Computed values

With r2SCAN meta-GGA, we obtain for LuZrPSe in R3m a formation energy of -1.67 eV per atom.
With OFR2, we obtain for CaSnTe2 in P4/mmm an average electron effective mass of 0.10 m₀.
With HSE06 hybrid DFT, we obtain for ordered Ga0.25Al0.75P0.25As0.75 in Cm (biaxially strained by -1% in the (010) plane) a calculated direct band gap of 2.431 eV.
With PET-OMat-S (machine-learned potential), we obtain for LaAg4Al2 in I4/mmm a lowest optical phonon frequency at Γ (imaginary shown as negative) of 37.67 cm-1.